Simulation summary

Compound	Symmetry	Case	Functional	Calculated electronic band gap [eV]
HfTiB2	P21/m	-0.5% biaxial strain in the (001) plane	SCAN	0.00